Calculated properties

formula	method	valley splitting at the valence band maximum (r2SCAN) [meV]
stannite-type Cu2CdSiTe4	r2SCAN with spin-orbit coupling	0.000